Computed values

hybrid DFT (HSE06) predicts that rhombohedral ordered In0.4Al0.6As0.4Sb0.6 (space group R3m) (biaxially strained by -4.5% in the (0001) plane, cell otherwise fixed) has a computed minimum direct band gap of 1.274 eV, an energy relative to the unstrained structure of 57.05 meV per atom and a mean in-plane normal stress in the tension-positive convention of -7.697 GPa.
DFT (LDA) gives rhombohedral ordered Mg0.75Zn0.25O (space group R-3m) a computed minimum direct band gap of 3.600 eV.
BLYP predicts that trigonal Al2GaPAs2 (space group P3m1) (biaxially strained by +1.2% in the (0001) plane) has a computed minimum direct band gap of 1.336 eV.
GW (G₀W₀@HSE06) gives monoclinic ordered CdS0.25Se0.75 (space group Pm) (biaxially strained by -0.8% in the (001) plane) a computed minimum direct band gap of 1.764 eV.
hybrid DFT (HSE06) predicts that rhombohedral indium sulfide (space group R-3c) has a computed minimum direct band gap of 1.647 eV. Experiment gives In2S3 (β, tetragonal, spinel type, I41/amd) a smallest direct gap of 2.03 eV.
WC predicts that orthorhombic ordered Hg0.25Zn0.75S0.5Se0.5 (space group Amm2) has a computed minimum direct band gap of 0.459 eV.
GFN1-xTB (tight binding) gives tetragonal silicon carbide (space group P42/mnm) (-3% axial strain in the [100] direction) a computed minimum direct band gap of 3.418 eV. Experiment gives unstrained SiC (3C, F-43m) a smallest direct gap of 6.0 eV (298 K).
hybrid DFT (HSE06) predicts that monoclinic ordered Sc0.5In0.25Al0.25N (space group Pm) (biaxially strained by +1.5% in the (010) plane, cell otherwise fixed) has a computed minimum direct band gap of 2.950 eV.
DD-RSH-CAM gives orthorhombic gallium aluminum nitride Ga5AlN6 (space group Cmmm) a computed minimum direct band gap of 3.232 eV.
B1WC predicts that tetragonal ordered Sc0.5Ga0.5N (space group P4/nmm) (keeping the ScAlN2 lattice) has a computed minimum direct band gap of 1.376 eV.
DFT (r2SCAN) predicts that LiHg2BSe4 (space group I-4) has a computed minimum direct band gap of 1.110 eV.
DFT (LDA) gives orthorhombic gallium tantalum bismuth oxide Ga2TaBiO8 (space group Cmmm) a computed minimum direct band gap of 0.241 eV.
vdW-DF3-opt2 gives monoclinic TaRbSCl4 (space group C2) a computed minimum direct band gap of 2.396 eV.
GFN1-xTB (tight binding) predicts that orthorhombic B4P3Sb (space group Amm2) (+0.75% axial strain in the [001] direction) has a computed minimum direct band gap of 1.171 eV.
DD-r2SCANH gives monoclinic CdCu2SiSTe2Se (space group Cm) (strained +2.4% in shear between [100] and [010]) a computed minimum direct band gap of 1.304 eV.
r2SCAN+D3(BJ) predicts that trigonal scandium aluminum gallium nitride Sc3Al2GaN6 (space group P3m1) has a computed minimum direct band gap of 3.320 eV.
DD-RSH-CAM gives tetragonal cesium lithium osmium oxide CsLiOsO4 (space group I-4) a computed minimum direct band gap of 4.864 eV.
DD-r2SCANH+SOC predicts that LaGe2TaO8 (space group I-4m2) has a computed minimum direct band gap of 5.772 eV.
DFT (r2SCAN) predicts that trigonal radium cadmium phosphide RaCd2P2 (space group P-3m1) has a computed minimum direct band gap of 0.945 eV.
hybrid DFT (HSE06) gives TlAlCl2F4 (space group C2/m) a computed minimum direct band gap of 3.083 eV.
HISS+SOC predicts that rhombohedral Ag6As2O6SeS (space group R3) has a computed minimum direct band gap of 2.143 eV.
revPBE0+SOC gives monoclinic beryllium copper gallium sulfide BeCuGaS3 (space group Cm) a computed minimum direct band gap of 3.311 eV.
DFT (LDA) predicts that MgZnSi2N4 (space group I-4) has a computed minimum direct band gap of 3.519 eV.
hybrid DFT (HSE06) gives orthorhombic barium calcium zinc arsenide BaCaZnAs2 (space group Cmc21) a computed minimum direct band gap of 1.264 eV.